DFT results

Crystal; System; Functional; Remark; Cu-O bond distance [Å]; Distance from surface Cu to the bonded Cl atom of the adsorbate [Å]
clean Cu2O(111); "surface Cu atom (bonded to O, and to Cl of the adsorbate; 0.7 Å below the adsorbate-free surface's top heavy atom) beside reacted SiH2Cl2 (split into ClH2Si (on Cu and O) and Cl (on Cu)), adsorption density 0.81 nm⁻²"; r²SCAN+rVV10; "another termination may be more stable; the surface is metastable, as it has a lower form; includes a rearrangement of the slab; other products may be lower"; 1.86; 2.12